Calculated properties

| Crystal | Symmetry | Case | Theory | Remark | Result |
|---|---|---|---|---|---|
| monoclinic HfO₂ | P2₁/c, No. 14 | (Zr_Hf–In_Hf) defect complex, charge +1, spin 1, about C1 symmetry, nucleus: O with 3 Hf at 2.10 to 2.15 Å and 1 O at 2.32 Å, 5.05 Å from the atom with the most spin | r²SCAN on HSE06 geometries | in a test radical the isotropic part was over 25% off the all-electron value | isotropic ¹⁷O hyperfine coupling a -30.8 MHz; axial ¹⁷O hyperfine coupling b (A∥ = a + 2b) -26.2 MHz |
| monoclinic ZrO₂ | - | (Sc_Zr–C_O) defect complex, charge +1, spin 1, on the O site with 3 Zr at a mean 2.09 Å, about C1 symmetry, nucleus: O with 1 C at 1.31 Å, 1 Sc at 2.18 Å and 2 Zr at 2.22 to 2.86 Å, 1.31 Å from the atom with the most spin | PBEsol on HSE06 geometries | - | isotropic ¹⁷O hyperfine coupling a -3.89 MHz; axial ¹⁷O hyperfine coupling b (A∥ = a + 2b) 11.0 MHz; quadrupole coupling eQVzz/h of ¹⁷O -4.91 MHz; net spin on the atom (in its Voronoi cell) 0.274 electrons |
| alpha-Al2O3 | R-3c | interstitial Ag, charge +2, spin 1/2, about Ci symmetry, nucleus: O with 4 Al at 1.85 to 1.98 Å, 4.63 Å from the atom with the most spin, mean of 2 alike | PBEsol on HSE06 geometries | - | isotropic ¹⁷O hyperfine coupling a -2.24 MHz; axial ¹⁷O hyperfine coupling b (A∥ = a + 2b) -1.54 MHz; quadrupole coupling eQVzz/h of ¹⁷O 2.22 MHz; net spin on the atom (in its Voronoi cell) 0.009 electrons |
| ordered Hf₀.₅Zr₀.₅O₂ | Pc, No. 7 | (La_Zr–La_Hf) defect complex, polar orthorhombic phase, Hf and Zr in alternate (001) planes, charge -1, spin 1/2, about C1 symmetry, nucleus: O with 1 Hf at 1.99 Å, 1 Zr at 2.15 Å, 1 O at 2.26 Å and 1 La at 2.57 Å, 2.26 Å from the atom with the most spin | PBEsol on HSE06 geometries | this charge is never the stable one; the defect's images may have set the spin's place | isotropic ¹⁷O hyperfine coupling a -28.7 MHz; axial ¹⁷O hyperfine coupling b (A∥ = a + 2b) -56.4 MHz; quadrupole coupling eQVzz/h of ¹⁷O -5.80 MHz; net spin on the atom (in its Voronoi cell) 0.367 electrons |